| crystal | system | theory | O-H bond length in the transition state (breaking bond) [Å] | imaginary frequency of the transition state (magnitude, rigid slab) [cm-1] | q$_{ads}$(TS), net Bader charge [e] | ZPE(TS) − ZPE(reactant state) [eV] |
|---|---|---|---|---|---|---|
| the reaction CH3OH* → CH3O* + H* on Mo(110) precovered with 6.2 Br per nm² | 1.12 nm² cell | rev-vdW-DF2 | 1.18 | 1013 | -0.34 | -0.19 |